{"formula": "Ga dangling bond (backed by three N) with Mg in place of the Ga near the interface of Al2SiO5 on GaN(0001)", "case": "at a depth of 0.8 Å in GaN, measured from interface 1 between its Ga face (0001) and Al2SiO5", "xc": "HISS", "remark": "one site in one model; a hybrid's energy for a metal is a doubtful reference; not checked against measurements", "passivation reaction energy (negative if exothermic) exchanging atoms with hcp Mg and α-Ga (Fermi level at mid-gap of GaN) [eV]": -0.85}
{"formula": "Ga dangling bond (backed by two As and one O) with Mg in place of the Ga near the interface of Al2O3 on cation-terminated In0.5Ga0.5As(001)", "case": "within In0.5Ga0.5As at 0.3 Å from interface 2, formed by Al2O3 and the lower In0.5Ga0.5As(001) surface ending in a cation plane", "xc": "HISS", "remark": "one site in one model; the defect moves or rebonds away from this site; a hybrid's energy for a metal is a doubtful reference; not checked against measurements", "passivation reaction energy (negative if exothermic) exchanging atoms with hcp Mg and α-Ga (Fermi level at mid-gap of In0.5Ga0.5As) [eV]": -1.50}